| Crystal | Symmetry | Case | Method | Remark | Dissociative adsorption barrier of gas-phase H₂S (RPBE) [eV] | ΔE‡(H₂S* dissociation, RPBE) [eV] | H₂S dissociation TS energy (RPBE) [eV] | RPBE dissociative adsorption energy of H₂S (adjacent fragments) [eV] |
|---|---|---|---|---|---|---|---|---|
| RaPd2P4 | I4/mmm | (211) surface | RPBE | on (211), S next to Ra, H to P | 0.09 | 0.33 | 0.092 | 0.02 |